Formula  Symmetry  Case  Method  Remark  Result
Gd2Ir3Ga9  Cmcm  -  PBE+U  -  ΔH_f -0.65 eV per atom
KLiO8I2  R-3m  5 GPa  DFT (PBE)  doubtful  hole eff. mass (directional harmonic avg.) 1.915 mₑ
TaNb3Mo2C3  P3m1  -  DFT (LDA)  -  density of states N(E) averaged over approximately E_F ± 0.2 eV 0.410 states/eV per atom
Pb4SnS3Te2  I4mm  +1% uniaxial strain along [110]  DFT (LDA)  -  mean strain normal to the load axis -0.090 %
AlBN2  P3m1  -  rev-vdW-DF2  -  volume 7.9 Å³/atom
hexagonal close-packed zirconium  -  under biaxial strain of +1.5% in the (10-10) plane  EAM (force field)  -  energy difference ΔE with respect to the unstrained lattice 4.940 meV/atom; half-trace of the in-plane stress tensor (compression negative) 2.247 GPa
In3GaAs3Sb  Pm  -  PET-OMAD-S (machine-learned potential)  -  incompressibility 51 GPa
Mg14SnSb  Amm2  -2.4% biaxial strain in the (001) plane  DFT (LDA)  -  density of states N(E) averaged over approximately E_F ± 0.4 eV 0.423 states/eV per atom
Ba2SI2  Ibam  -  DFT (PBE)  -  distance from Ba to its farthest first-shell neighbor 2.992 angstrom
rocksalt indium mononitride  -  -  DFT (PBE)  -  isotropic shear modulus μ (Hill approximation) 95.22 GPa; isotropic Young's modulus in the Voigt–Reuss–Hill (VRH) scheme 238.2 GPa; C11 251.8 GPa; C12 113.1 GPa; C44 117.8 GPa; Poisson's ratio (Hill) 0.251
PtSnS  P2_13  under +3.38% shear between [110] and [001]  HSE06@PBE  -  calculated band gap 0.98 eV
InGaSe2  P4/mmm  -  DFT (PBE)  -  incompressibility 53 GPa